DFT results

the aqueous equilibrium [Sr(H2O)9]²⁺ + F⁻ ⇌ [SrF(H2O)7]⁺ + 2 H2O; PBE0-D3(BJ)/SMD//B3LYP-D4 with no outer waters (remark: the same calculation in ωB97M-V/SMD missed its lab check; the method's mean absolute error on like measurements is 8.8 log units); log10 of the association constant at 25 °C: 11.9
monoclinic HfO2 (P2_1/c, monoclinic), substitutional Os on the Hf site (OsHf), energetically preferred configuration in each charge state; DD-r2SCAN (remark: not checked against measurements); (1+/0) thermodynamic transition level above the valence band edge: 3.10 eV; ∂(ε(+1/0) − E_VBM)/∂P: 8 meV/GPa; rate of change with pressure of E_C − E_T for the (+1/0) level: 0 meV/GPa
hexagonal La2O3 (P-3m1), interstitial H next to interstitial H, charge -1, spin 1/2, about C2 symmetry, nucleus: H with 6 O at 2.55 to 2.56 Å and 6 La at 2.63 to 2.66 Å, part of the defect, 3.96 Å from the atom with the most spin; PBEsol on HSE06 geometries (remark: this charge is never the stable one); isotropic hyperfine constant a of the ¹H nucleus: 2.72 MHz; electron–nuclear dipolar coupling A_dip of ¹H (A∥ = A_iso + 2A_dip): 0.99 MHz; integrated spin magnetization in the atom's Voronoi volume: 0.002 electrons
clean Mo(110), reaction MoOCl4 → MoOCl3* + Cl* at a full inhibitor layer of pyridine (bound by pyridine → C5H4N* + ½ H2; 4.6 per nm²), surface cell area 1.54 nm², p = 10 Pa; transition-state theory on r2SCAN+rVV10 (remark: not checked against measurements; a higher saddle may lie on the way; each molecule is taken to wait as the bound ion; from a constrained structure, not a true saddle; the adsorbed precursor is ionized, so this holds only at about one per cell; the top may be a constrained point on the way into the layer; with estimated vibrations); Arrhenius activation energy for reaction from the adsorbed state (400 °C): 1.94 eV; log10(A / s⁻¹) for the reaction from the adsorbed state at 400 °C: 12.2; log10(k/s⁻¹) from the adsorbed state at 400 °C: -2.3; log10 of the site-normalised forward rate (s⁻¹) at 400 °C, reverse step neglected: -2.3
otherwise H-covered Si(110), band of the Si-H stretch of SiH bonded to three Si (2 modes per cell) at the reacting site after the step SbH3(g) → SbH2* + H* (at two bonded surface atoms (bare Si and bare Si)), 1.3 nm² cell; rev-vdW-DF2 (remark: the product may have lower forms); harmonic vibrational frequency (intensity-weighted average): 2065 cm⁻¹
aqueous conversion of [MoO3F(H2O)]⁻ (distorted trigonal bipyramidal, singlet) to [MoO3F]⁻ (tetrahedral, singlet), stoichiometry completed with H₂O(l); LC-ωPBE-D3(BJ)/SMD//B3LYP-D4 with no outer waters (remark: not checked against measurements); ΔG°(25 °C): -20.1 kJ mol⁻¹
orthorhombic antipolar HfO2 (space group No. 61, Pbca) containing strontium on 3.12% of its cation sites and charge-balancing oxygen vacancies on 1.56% of its O sites, lattice-matched to the polar phase's (001) plane under +1% biaxial strain, own minimum-energy orientation, cation disorder from a single Hf31SrO63 SQS; LDA (remark: not checked against measurements); energy above the polar Pca2_1 film: -22.5 meV per formula unit
an O vacancy near the interface of SiO2 on Si3N4, 0.4 Å into the amorphous Si3N4 from interface 2, at a site bonded to 2 Si; HISS (remark: one site in one model; shallow levels aren't counted); equilibrium trap charge state with E_F at E_v of a-Si3N4: 2 e; equilibrium charge state at E_F = E_C in a-Si3N4: 0.00 e